Calculated properties

At the r2SCAN+rVV10 level, an As_{Se} center (site 1 of 3) in orthorhombic ordered InSe0.75S0.25 (space group Imm2, #44) (1 out of 12) shows a substitutional energy of 1.84 eV.

At the PET-OMat-S (machine-learned potential) level, Pb substituting for Ga (site 3 of 3) in GaAlP2 (space group C2) (1 in 9) shows a substitutional energy of 1.86 eV.